Formula	Symmetry	System	Theory	Result
ZrRuFeSn	#216	-	AM05	theoretical band gap 0.0 eV
Y6Al2C	#225	at the lattice parameters of Y6Al2O	DFT (r2SCAN)	electron-phonon coupling constant λ 0.478; electrons' mean free path at 300 K 4.066 nm
La4Se3SCl4	Pm	-	hybrid DFT (HSE06)	formation energy -2.4 eV/atom
PoO2	#225	+3% biaxial (001) strain at constant perpendicular cell length	PET-MAD-S 1.6+D3(BJ) (machine-learned potential)	energy relative to the unstrained cell 31.99 meV/atom; mean in-plane stress, positive in tension 11.87 GPa